Calculated properties

## L12 PdCu₃, substitutional Ir impurity at the Pd site (Ir_Pd), 1 in every 8 substituted
MACE-MPA-0 (machine-learned potential) results
substitution energy: 0.88 eV

## BaCaCdSb2 (space group Cmc21), (100) surface, 9.4 Å film
HSE12s results
remark: doubtful: it includes the strain energy of another functional's geometry
surface energy: 0.68 J/m2

## Bi1 In1 (space group P6₃mc), (112̄0) facet, 4.7 Å thin film
WC results
electron affinity: 3.25 eV

## Al1 Ge2 Mo2 Si1 (space group Amm2)
RPA@r²SCAN results
energy of mixing from MoAlGe and MoSiGe in the I4mm structure: -4.104 meV/atom

## Rh1 Ru4 Sc5 (space group P4/mmm)
HSE06 hybrid DFT results
density of states within about 0.2 eV of the Fermi level: 0.447 states/eV per atom

## Mg1 O2 Sn1 (space group Fmm2), neutral O vacancy defect (Vac_O) (site 1 of 2), 36-atom supercell
HSE06 hybrid DFT results
mean outward shift of the defect site's first shell of neighbours: -0.017 Å
largest shift of a host atom: 0.154 Å

## Nb1 S3 Se1 W1 (space group P2₁/m), free-standing 2D crystal, 2-layer
DFT-LDA results
calculated band gap: 0.00 eV

## La4 O1 Sn2 (space group I4/mmm), (100) facet, 4.8 Å thin film
r2SCAN meta-GGA results
mean distance to the nearest neighbour: 2.831 Å
distance between the film's outermost nuclei: 3.483 Å
shortest distance between two atoms: 2.254 Å

## Fe2Si (space group P-3m1), Mo substituting for Si, 1 in 12
r2SCAN meta-GGA results
remark: doubtful
density of states within about 0.4 eV of the Fermi level: 0.465 states/eV per atom
spin polarisation near the Fermi level: 32.74 %
net spin moment of the cell: 26.07 μB
largest spin moment on one atom: 2.799 μB

## Au2 Mg3 Pt1 (space group P4/mmm), (101) facet, 12.1 Å thin film
HSE06 hybrid DFT results
calculated band gap: 0.00 eV

## Ta4 W5 (space group P3̄m1)
PET-OMAD-S (machine-learned potential) results
energy of formation: -0.09 eV/atom

## AgIn8 (space group I4/mmm), (100) surface, 19.6 Å film
DFT (PBEsol) results
density of states within about 0.2 eV of the Fermi level: 0.411 states/eV per atom